{"formula": "InGaS2", "case": "sheet", "xc": "HSE06@PBE", "remark": "doubtful", "ionization energy [eV]": 6.88}
{"formula": "LiCuH2", "sg": "I-42d", "case": "(110) surface, 9.0 Å film", "xc": "GGA-PBE", "ionization energy [eV]": 4.22}
{"formula": "AlBN2", "sg": "R3m", "case": "(11-20) surface, 4.3 Å film", "xc": "rSCAN", "ionization energy [eV]": 5.04}
{"formula": "MgO", "case": "thin film exposing the (110) face, ≈12-Å-thick layer", "xc": "HSE06@PBE", "ionization energy [eV]": 5.98}
{"formula": "cotunnite-type CaF2", "case": "(010) face, 3.6 Å thick film", "measured": "CaF2 (Fm-3m): ionisation energy = 11.96 eV (printed as work function, Fermi energy plus half the gap)", "xc": "GGA-PBEsol", "ionization energy [eV]": 9.23}
{"formula": "SnPtSe4", "sg": "C2/m", "case": "sheet, 2 layers", "xc": "PBE+D3(BJ)", "ionization energy [eV]": 5.33}
{"formula": "rhombohedral PbCdSSe", "sg": "#160", "case": "(11-20) face, 6.2 Å thick film", "xc": "GGA-PBE", "ionization energy [eV]": 5.20}
{"formula": "rhombohedral ordered HgS0.2Se0.8", "sg": "#160", "case": "(11-20) face, 8.6 Å thick film", "xc": "GGA-PBEsol", "ionization energy [eV]": 5.33}